Calculated properties

Task: estimate the CCSD(T)//ωB97X-D3(BJ) result for Co(CO)3 + CH3OH → CoH(CH3O)(CO)3 (gas phase, oxidative addition) (remark: the same calculation in ωB97M-V missed its lab check on activation energies; a large T1 diagnostic; its basis overbinds saddles with such heavy atoms, so the barrier is probably too low).
Answer: activation enthalpy at 298 K relative to the separated reactants on the doublet surface 58.3 kJ/mol